{"compound": "Si–O bond cleavage in SiF3-OSn(OH)3 (tin silicate cluster model) by H3PO4 in aqueous solution", "system": "3 additional explicit water molecules, 1 M etchant, associative mechanism", "method": "ωB97M-V/SMD//B3LYP-D4", "remark": "this method missed its lab check; includes the metal's uptake of water; the metal may hold too few waters; forms with a further bridge, which can be much lower, were left out", "electronic energy change from the isolated reactants to intermediate 3 (adduct) [kJ mol⁻¹]": -136.8, "electronic energy of TS4 (H transfer) relative to the separated reactants [kJ mol⁻¹]": -131.1, "relative electronic energy of intermediate 4 (adduct, separated reactants = 0) [kJ mol⁻¹]": -137.9, "E_el(TS5, Si–O cleavage) − E_el(separated reactants) [kJ mol⁻¹]": -107.0, "electronic energy change from the isolated reactants to the product complex [kJ mol⁻¹]": -121.6}